Compound & Space group & Method & Result \\
\hline
trigonal NpLiRbBr$_{6}$ & P-31c, #163 & HSE & theoretical E$_{g}$^dir 3.27 eV \\
triclinic C$_{14}$H$_{15}$BrO$_{4}$S & P-1, #2 & r²SCAN+rVV10 & electron occupation of the 3p subshell per sulfur atom 2.8; VBM-referenced center of mass of the occupied S 3p partial DOS -4.96 eV; electron occupation of the 4p subshell per bromine atom 5.0; VBM-referenced center of mass of the occupied Br 4p partial DOS -2.40 eV \\